Calculated properties

| Formula | Space group | Case | Method | Remark | Result | expt. |
|---|---|---|---|---|---|---|
| beta-Si₃N₄ | - | magnesium–vacancy defect pair (Mg_Si–Vac_N), N sublattice position coordinated by 3 Si atoms, mean separation 1.73 Å, total spin magnetization 0 μB (charge state +1), 1 μB (charge state 0) | HSE06 | one charge is never the lowest (negative U); such energies were too low in their lab check | vertical emission energy if radiative (electron capture at charge +1) 1.94 eV; vertical photoionization energy (hole release from charge +1) 3.83 eV | - |
| silanol-terminated alpha-quartz SiO₂ (0001) surface (9.7 geminal OH/nm²) after a HCl uptake of 5.6 molecules/nm² | - | reaction HCl(g) → HCl(surface, split or whole), in-plane supercell area: 1.44 nm2 | r2SCAN+rVV10 | not checked against measurements | mean reaction energy (from zero up to this coverage) -0.34 eV; mean reaction energy (from 4.2 per nm² up to this coverage) -0.26 eV | - |
| the gas-phase reaction Al(hfac)(CH3)2 → Al(hfac)(CH3) + CH3 | - | hfac: hexafluoroacetylacetonate | r2SCAN-D4//PBE0-D3(BJ) | not checked against measurements | reaction enthalpy at 298 K 236.4 kJ/mol | - |
| gaseous MoF4(NH2)⁻ | - | triplet, anion of: amidotetrafluoromolybdenum | B2GP-PLYP-D3(BJ)//ωB97X-D3(BJ) | the singlet is spin-contaminated, so the true gap is probably about twice this | electronic energy of the singlet relative to the triplet 0.36 eV | - |
| clean α-Al₂O₃(0001) | - | etch step CHF3(g) → CF2 (near the surface, with no covalent bond to it) + F (on 1 Al) + H (on 1 O) (CHF3 breaking its C-F bond), in-plane supercell area: 1.37 nm2 | r2SCAN+rVV10 | - | Bader charge of the reacting O atom at the transition state -1.61 e; Bader charge of the reacting Al atom at the transition state 2.59 e; Bader charge of the reacting C atom at the transition state 1.43 e; Bader charge of the reacting F atom at the transition state -0.79 e | - |
| ZrSi₂(111) surface | Cmcm | outer planes as cut: Si/Zr/Zr/Si at depths of 0.0/0.1/0.9/1.0 Å, axes: 3.7 × 14.8 × 3.7 Å | rev-vdW-DF2 | not checked against measurements | work function 4.13 eV | ZrSi2 (Cmcm): work function 3.95 eV |
| adsorbed CH₃C on W(110) | - | - | rev-vdW-DF2 | this method missed its lab check | formation energy (against CH4(g) and H2(g)) 0.43 eV | - |
| dissociation of an isolated Zr(O)H₂ molecule into ZrH₂ and O⁻ upon capture of a free electron | - | - | PBE0-D3(BJ)//ωB97X-D3(BJ) | not checked against measurements | thermochemical threshold energy at 0 K 6.31 eV | - |
| bond-breaking step that turns adsorbed AlI₂ into adsorbed AlI plus iodine adatom on Al/Sc-terminated Al₃Sc(111) | - | - | harmonic transition-state theory on RPBE//rev-vdW-DF2 | - | log10 of the forward rate constant in s⁻¹ (200 °C) 13.0; log10 of the forward rate constant in s⁻¹ (300 °C) 13.0; log10 of the forward rate constant in s⁻¹ (400 °C) 12.9; log10 of the backward rate constant in s⁻¹ (300 °C, per site at unit coverages) 9.8 | - |
| β-WP₂ | - | after r2SCAN structural relaxation, unit cell with a < c < b | HSE06 + Boltzmann transport with a constant mean free path | the same calculation in r2SCAN missed its lab check; a component's sign depends on the scattering that is assumed; so anisotropic that a polycrystal's value can lie far from the mean | ordinary weak-field Hall coefficient at 295 K (negative if electron-like) (field along a) -7.51 ×10⁻¹⁰ m³/C; ordinary weak-field Hall coefficient at 295 K (negative if electron-like) (field along b) 5.89 ×10⁻¹⁰ m³/C; ordinary weak-field Hall coefficient at 295 K (negative if electron-like) (field along c) -27.2 ×10⁻¹⁰ m³/C; ordinary weak-field Hall coefficient at 295 K (negative if electron-like) (averaged over directions) -9.62 ×10⁻¹⁰ m³/C | - |
| H₃PO₄-assisted hydrolysis of the Si–N bond in the silicon nitride cluster model Si(NH₂)F₂-N(SiH₃)₂ in aqueous solution | - | 3 additional explicit water molecules, 1 M etchant, associative pathway, not the lowest path found | LC-ωPBE-D3(BJ)/SMD//B3LYP-D4 | this method missed its lab check; ωB97M-V's Si-N barriers are far below those from measured etch rates | Gibbs energy barrier at 25 °C (largest rise from the reactants or any minimum reached first) 71.3 kJ/mol | - |
| BCl₃ on the unpassivated, Ti-terminated (111) surface of TiN | - | coverage 1.08 × 10¹⁴ cm⁻², molecular state | r2SCAN+rVV10 | this method missed its lab check; the slab's magnetism is unchecked; the slab's magnetism is probably much exaggerated; at best metastable, as a reacted form is lower in r2SCAN+rVV10 | adsorption energy (negative if bound) -3.07 eV | - |
| Mn–Hg pair (neutral atoms, isolated) | - | lowest electronic state found, relative to the separated-atom limit | scalar-relativistic LDA | not checked against measurements | interaction energy (2.2 Å apart) 0.634 eV; interaction energy (2.4 Å apart) -0.043 eV; interaction energy (2.6 Å apart) -0.292 eV; interaction energy (2.8 Å apart) -0.355 eV | - |
| WSi₂ | I4/mmm | Niᵢ migration | PBEsol on r2SCAN geometries | not checked against measurements; may not be converged with the cell's size; a lower path may be missing | solution energy at the highest saddle (against bulk Ni) 5.65 eV | - |
| amorphous InGaZnO₄ generated with a cooling rate of 270 K/ps | - | O atom (bonded to 1 In, 1 Ga and 1 Zn; to 2 In, 1 Ga and 1 Zn without the defect; 3.05 Å from the defect) at interstitial H (charge -1; as a hydroxyl; nearest metals Ga at 2.2 Å, In at 2.6 Å, In at 2.6 Å, Zn at 2.9 Å and In at 3.4 Å) | r2SCAN | not checked against measurements; a learned potential made the glass; it may ionize in a larger cell; metals trap two of the electrons, and in HSE06 such forms are almost never as stable as charge +1; without the cell's charged background, about 0.2 eV higher per unit of positive charge; with the core hole its sign may differ | initial-state O 1s binding-energy shift (relative to its element's mean in the defect-free film) -0.27 eV; initial-state O 1s binding-energy shift (relative to the same atom without the defect) -0.77 eV | - |
| 4H-SiC | P63mc | B on C's site next to interstitial C, 4H polytype, charge 0, spin 1/2, on the quasi-cubic site of C, about Cs symmetry, nucleus: Si with 4 C at 1.91 to 1.94 Å, 2.49 Å from the atom with the most spin | PBEsol on HSE06 geometries | this charge is never the stable one | net spin on the atom (in its Voronoi cell) 0.036 electrons | - |
| gas-phase reaction AlMe → Al + Me | - | - | ωB97M-V//PBE0-D3(BJ) | not checked against measurements | bond dissociation enthalpy at 298 K 308.2 kJ/mol; Gibbs energy of reaction at 298 K and 1 bar 273 kJ/mol; Gibbs energy of reaction at 500 K and 1 bar 248 kJ/mol; Gibbs energy of reaction at 700 K and 1 bar 224 kJ/mol | - |
| reaction SiH2SiH2* → 2 SiH2* on Si-terminated C54-TiSi2(111) | - | - | harmonic transition-state theory on rev-vdW-DF2 | this method missed its lab check on barriers; the saddle has no imaginary mode on a rigid slab | log10 of the forward rate constant in s⁻¹ (200 °C) 8.9; log10 of the forward rate constant in s⁻¹ (300 °C) 9.5; log10 of the forward rate constant in s⁻¹ (400 °C) 9.9; log10 of the backward rate constant in s⁻¹ (300 °C, per site at unit coverages) 8.1 | - |
| HfO₂ | P4₂/nmc | chromium at the hafnium position (Cr_Hf) | DD-RSH-CAM | less sure for a partly filled d or f shell; a charge may not be stable; this method missed its lab check | transition level above valence band (+2/+1) 1.22 eV; transition level below conduction band (+2/+1) 6.09 eV; transition level above valence band (+1/0) 1.28 eV; transition level below conduction band (+1/0) 6.04 eV | - |
| gaseous SiHClBr⁻ | - | singlet, anion of: bromochlorosilyl radical | ωB97X-D3(BJ) | - | Hirshfeld charge on the Si atom -0.14 e; Hirshfeld charge on the H atom -0.15 e; Hirshfeld charge on the Cl atom -0.34 e; Hirshfeld charge on the Br atom -0.37 e | - |
| benzotriazole adsorbed on bare monoclinic WO3(001) | - | coverage 0.92 × 10¹⁴ cm⁻², molecular state | RPBE-D3//r2SCAN+rVV10 | - | adsorption energy (negative if bound) -1.06 eV | - |
| amorphous Ga-Zn oxide (Ga:Zn = 1:5) | - | Ga atom (neighbours O at 1.85, 1.86 and 1.87 Å; nearest metal Zn at 3.05 Å; 1.67 Å from the defect) with the most spin in its sphere at an O vacancy (charge +1; the missing O was bonded to 1 Ga and 2 Zn; nearest metals Ga at 1.7 Å, Zn at 1.9 Å, Zn at 2.0 Å, Ga at 3.1 Å and Zn at 3.2 Å) | r2SCAN | a learned potential made the glass; this form is never the stable one in HSE06 | net s spin on the atom (in its PAW sphere) 0.072 electrons; net p spin on the atom (in its PAW sphere) 0.093 electrons; net d spin on the atom (in its PAW sphere) 0.007 electrons | - |
| an O vacancy in amorphous In-Ga-Zn oxide (In:Ga:Zn = 3:1:2) | - | mean over samples | HISS + transition-state theory with r2SCAN prefactors | a learned potential made the glass; not checked against measurements | activation energy of the defect's diffusivity (charge +2, 100 to 400 °C) 1.59 eV | - |
| Ge-Si bond breaking by F⁻(aq) in SiGe modeled as a GeH(GeH₃)(SiH₃)-SiH₃ cluster | - | direct mechanism with no adduct intermediate, 3 additional explicit waters, etchant concentration 1 mol/L | PBE0-D3(BJ)/SMD//B3LYP-D4 | this method missed its lab check; the change with temperature is unreliable; ωB97M-V's barriers for Ge and SiGe are far above those from measured etch rates | log10 of the Eyring rate per bond in s⁻¹ (80 °C, 1 mol/L of etchant) -15.6 | - |